crystal  space group  system  theory  remark  work function φ [eV]  experiment
trigonal GaCu2Ni3 (10-10) surface  P-3m1, no. 164  d_slab = 10.3 Å  HSE12s  -  4.56  -
Ti2VSi2Ge  Cmmm  (010) surface, 10.7 Å film  PBEsol  -  3.92  -
tetragonal MoTa4 (100) surface  I4/m, no. 87  d_slab = 10.9 Å  r2SCAN+D3(BJ)  -  4.02  -
tetragonal Ni4Cr (110) surface  I4/m, no. 87  d_slab = 7.8 Å  r2SCAN  -  4.51  -
Mn3Ta2Hf  -  (110) film, thickness of about 9 Å, with substitution of the outermost Mn by Re  HSE06  -  4.97  -
tetragonal Al2Co5Ti3 (101) surface  P4/mmm, no. 123  d_slab = 11.4 Å  BEEF-vdW  -  4.04  -
tetragonal Ga2Co2Sr (100) surface  P4/nmm, no. 129  d_slab = 4.2 Å  PBEsol+SOC  -  2.80  -
rhombohedral Cu8Ag (0001) surface  R-3, no. 148  d_slab = 18.8 Å  BLYP  -  4.32  -
tetragonal PdRh2La2 (100) surface  P4/mbm, no. 127  d_slab = 11.0 Å  PBEsol  -  3.19  -
bcc Fe  Im-3m  (110) surface, 5.9 Å film  PBEsol  -  5.03  work function 5.05 eV (bcc, single crystal, (110) face)
cubic CrW (110) surface  Pm-3m, no. 221  d_slab = 6.4 Å  r2SCAN  -  4.89  -
Sn3TaS6Se2  -  sheet  WC  doubtful  5.44  -
Zr4AuIn3  P4/mmm  (110) surface, 11.0 Å film  vdW-DF3-opt1  -  4.03  -
WPt5Cu4  P4/mmm  (110) surface, 5.9 Å film  r2SCAN  -  5.21  -
rhombohedral Bi2YLa (11-20) surface  R-3m, no. 166  d_slab = 11.3 Å  LDA  -  3.92  -
monoclinic Pt2Fe2V (110) surface  C2/m, no. 12  d_slab = 9.5 Å  r2SCAN  doubtful  4.73  -
tetragonal InCu2Sc2 (100) surface  P4/mbm, no. 127  d_slab = 3.6 Å  HSE06  -  3.37  -
hexagonal In3PtIr2Mg3 (10-10) surface  P-62m, no. 189  d_slab = 13.2 Å  vdW-DF-C09  -  3.91  -
monoclinic GaCuPt4 (100) surface  C2/m, no. 12  d_slab = 11.0 Å  mBEEF  -  5.77  -
MgZrZn2  P4/mmm  (110) surface, 10.9 Å film  LDA  -  4.02  -
WPd3Cu2  P4/mmm  (110) surface, 7.8 Å film  PBEsol  -  4.84  -
tetragonal In3Ti (100) surface  I4/mmm, no. 139  d_slab = 6.2 Å  r2SCAN  -  4.26  -
monoclinic Pt4Co3Fe2 (001) surface  C2/m, no. 12  d_slab = 15.0 Å  LDA  -  4.54  -
hexagonal Al3ZnMg3 (10-11) surface  P6_3/m, no. 176  d_slab = 7.7 Å  r2SCAN  -  4.01  -